DFT results

Within DFT (r2SCAN), Li2Cu2TeO6 [#12] is found to have a ρ_calc of 5.14 g/cm3, a decomposition energy (negative if stable) of 16 meV per atom and an energy of cohesion of 4.08 eV/atom. RbPbI3 [Pnma] was studied in DFT (PBE), where its ρ_calc equals 4.85 g/cm3, its decomposition energy (negative if stable) equals -4 meV per atom and its energy of cohesion equals 2.55 eV/atom. RaPtI6 [#148] was studied in r2SCAN+rVV10, where its ρ_calc equals 6.55 g/cm3, its decomposition energy (negative if stable) equals 33 meV per atom and its energy of cohesion equals 2.91 eV/atom. Within DFT (r2SCAN), Cs4Pb2Sn3 [#4] is found to have a ρ_calc of 4.89 g/cm3 and an energy of cohesion of 2.36 eV/atom.